Calculated properties

Calculations on Cd4HgS4Se (R3m) with DFT (r2SCAN) yield an atomic volume of 26 A^3/atom.
With hybrid DFT (HSE06), we obtain for Mg2Zn3S4Te (R3m) a calculated lowest direct bandgap of 1.154 eV.
Calculations on K₂PdO₂ (Immm, no. 71) with r²SCAN+D3(BJ) yield an average electronic part of the relative permittivity of 4.025 and an orientationally averaged refractive index in the long-wavelength limit of 2.006.
Calculations on ZrSnTe₄ (P3m1, no. 156) with HSE06+D3(BJ) yield a lowest zone-center optical phonon frequency (negative if imaginary) of 24.91 cm⁻¹.
With DFT-PBEsol, we obtain for In2Al4N3Sb3 (P3m1) a formation energy from the elements of 0.0 eV per atom.
With hybrid DFT (HSE06), we obtain for MgCu₂SnTe₄ (I4̄2m, no. 121) a calculated VBM–CBM gap of 0.9 eV.
Calculations on Co2AgAl2 (Cm) with hybrid DFT (HSE06) yield a magnetization M of 0.7 Bohr magnetons per atom.
Calculations on hcp Cd (P63/mmc) with hybrid DFT (HSE06) yield an electronic density of states near the Fermi level (within about 0.2 eV) of 0.239 states/eV per atom.
With DFT-PBEsol, we obtain for MgLaSn (I4/mmm, no. 139) an electronic density of states near the Fermi level (within about 0.2 eV) of 0.536 states/eV per atom, a Voigt–Reuss–Hill shear modulus of 33.83 GPa, a VRH-averaged elastic modulus E of 84.14 GPa, a C11 of 97.34 GPa, a C12 of 50.90 GPa and a C13 of 21.06 GPa.
Calculations on orthorhombic silicon disulfide (Ibam, no. 72) with PET-OMat-S+D3(BJ) (machine-learned potential) yield a total-energy difference E − E_I4̄2d of -2.11 meV/atom.
Calculations on AgBa2TlI6 (R3) with PBEsol+D3 yield a calculated lowest direct bandgap of 3.029 eV.
Calculations on CoNi₂In₂ (P3m1, no. 156) with DFT-PBEsol yield an atomic volume of 15 A^3/atom.